Calculated properties

1. alpha-Al2O3 [R-3c], interstitial Ir, charge 0, spin 1/2, about C1 symmetry, nucleus: Al with 6 O at 1.85 to 1.97 Å, 4.11 Å from the atom with the most spin: DFT-HSE06 (remark: this charge is never the stable one; the isotropic part lacks core polarization) isotropic component of the aluminum-27 hyperfine interaction 17.8 MHz, ²⁷Al dipolar hyperfine coupling b (A$_∥$ = a$_{iso}$ + 2b) 1.48 MHz
2. the aqueous cleavage of the Si-N bond of Si(OSiH3)2(NH2)-NHSiH3 (a cluster model of silicon oxynitride) by HF2⁻ with NH4⁺, 3 further explicit waters, etchant at 1 mol/L, its parts already together, associative path: ωB97M-V/SMD//B3LYP-D4 (remark: this method missed its lab check; the change with temperature is unreliable; probably overstates the barrier, as another protonated group would leave first; ωB97M-V's Si-N barriers are far below those from measured etch rates) Gibbs free energy barrier at 80 °C (largest rise from the reactants or any preceding minimum) 40.2 kJ mol⁻¹, lg(k/s⁻¹) per bond from Eyring theory at 80 °C and c(preassociated etchant) = 1 mol/L 6.9